compound	space group	system	theory	remark	result
Mo₃ReS₈	No. 25	-2% (010) biaxial strain	PBE+D3(BJ)	-	volume per atom 17 Å3/atom
Rb₄GaVF₁₂	No. 164	[0001] axis strained by +3%, remaining dimensions unchanged	DFT-PBEsol	without LO-TO splitting	top zone-centre optical mode 690 cm⁻¹